Simulation summary

Crystal  System  Method  Remark  m_loc(Sr), q = +3, PAW-sphere projection [Bohr magnetons]
α-silicon nitride  strontium-for-silicon substitution (Sr_Si), Wyckoff position 6c, coordinated by 4 N at an average distance of 1.74 Å  DFT (r2SCAN)  this charge state isn't settled  0.00